Calculated properties

Compound & Symmetry & System & Functional & Remark & Result \\
\hline
La2Pt & C2/m & - & DFT (r2SCAN) & - & principal EFG component V_zz at the Pt site -15.1 ×10²¹ V/m²; Pt-site field-gradient asymmetry parameter 0.74 \\
half-Heusler HfPdSn & - & - & GW (G0W0 from r²SCAN) & - & calculated smallest direct band-gap energy E_g,dir 1.67 eV; calculated E_g^SOC 0.54 eV; calculated lowest direct energy gap with spin–orbit effects 1.48 eV \\
Mo₂Te₆W & P3m1, #156 & holes & r²SCAN+SOC & The undoped crystal's own electrons and holes change the coefficient by 10 μV/K or more up to 10¹⁸ per cm³ at 600 K and up to 10¹⁹ at 900 K, and the second set's often at heavier doping and lower temperature too. Those values hang on the gap, and on giving electrons and holes the same relaxation time. r2SCAN usually makes a gap too narrow. HSE06 gives these bands a gap of 0.87 eV & maximum power factor divided by relaxation time at room temperature with a Seebeck coefficient magnitude of at least 100 μV/K 2.3 ×10¹⁰ W/(m K² s); maximum power factor divided by relaxation time at 600 K with a Seebeck coefficient magnitude of at least 100 μV/K 4.6 ×10¹⁰ W/(m K² s) \\
Co₅ScTi₄ & P4/mmm, #123 & - & r²SCAN+SOC & - & magnetic anisotropy constant K -0.070 MJ/m³; magnetic anisotropy energy (MAE) -0.012 meV per magnetic atom \\
AuSeTe₂ & C2/m, #12 & 197Au Mössbauer spectrum & r²SCAN+rVV10 & - & quadrupolar splitting for Au 1.53 mm/s; principal EFG component V_zz at the Au site 13.8 ×10²¹ V/m²; Au-site field-gradient asymmetry parameter 0.51 \\
MgSO₄·H₂O & C2/c, #15 & - & DFT (r2SCAN) & - & Mg root mean square displacement (1D RMSD) at 298 K 0.087 Å; H root mean square displacement (1D RMSD) at 298 K 0.161 Å; S root mean square displacement (1D RMSD) at 298 K 0.079 Å; O root mean square displacement (1D RMSD) at 298 K 0.105 Å \\
FeGa₃Sn₂Y₃ & P-62m, #189 & - & r²SCAN+SOC & - & orbital magnetic moment of yttrium with spins along c -0.005 μB; m_orb(Fe) for M ∥ b 0.049 μB \\
α-strontium cyanamide & - & T/K = 300 & DFT (r2SCAN) & - & κ_L ∥ a (within one 100 nm grain) 3.9 W m⁻¹ K⁻¹; lattice thermal conductivity along the b axis within a single 100 nm grain 7.1 W m⁻¹ K⁻¹; κ_L ∥ c (within one 100 nm grain) 3.1 W m⁻¹ K⁻¹ \\
IrPd₂Sr₈ & C2/m, #12 & 193Ir Mössbauer spectrum & r²SCAN+rVV10 & - & quadrupolar splitting for Ir 0.67 mm/s; principal EFG component V_zz at the Ir site 3.92 ×10²¹ V/m²; Ir-site field-gradient asymmetry parameter 0.85 \\
amorphous Mo64Nb36 & - & - & DFT (r2SCAN) & a learned potential made the glass; the density missed its lab check & Young modulus 113.587 GPa \\
Y4Hf3O12 & P-1 & Nb on Hf's site, site 2i at 0.49 0.99 0.75 & r²SCAN with HSE06 band edges & - & free-to-bound emission linewidth at room temperature (hole capture in charge state 0) 0.69 eV \\
F₆HgSb & P4₂/mcm, #132 & - & r²SCAN shifted to the HSE06 gap & - & direct contribution to the absorption coefficient at 589 nm 13 per μm \\